First-principles data

Calculations on Sr<sub>2</sub>VN<sub>3</sub> in C2/c with GW (G0W0@r2SCAN) yield a calculated minimum direct band gap of 2.54 eV, a calculated band gap in the presence of spin-orbit coupling of 2.54 eV and a calculated SOC-corrected minimum direct gap of 2.54 eV. With r2SCAN + spin-orbit coupling, we obtain for holes in Y<sub>3</sub>CuGeSe<sub>7</sub> in P6<sub>3</sub> a maximum power factor divided by relaxation time at 300 K with a Seebeck coefficient magnitude of at least 100 μV/K of 4.4 ×10¹⁰ W/(m K² s). Calculations on ammonium aluminium borohydride in Fddd with r2SCAN+rVV10 and r2SCAN yield an electron polaron mass of 5.1 m_e. Calculations on CB electrons in sulphotsumoite (Bi<sub>3</sub>Te<sub>2</sub>S) with r2SCAN + spin-orbit coupling (remark: The undoped crystal's own electrons and holes change the coefficient by 10 μV/K or more up to 10²⁰ per cm³ at 300 K, up to 10²⁰ at 600 K and up to 10²¹ at 900 K, and the second set's often at heavier doping and lower temperature too. Those values, of which some even have their sign reversed, hang on the gap, and on giving electrons and holes the same relaxation time. r2SCAN usually makes a gap too narrow. HSE06 gives these bands a gap of 0.04 eV) yield a thermopower S with 1e+19 carriers/cm³ at 300 K of 43 uV/K and a thermopower S with 1e+21 carriers/cm³ at 300 K of -29 uV/K.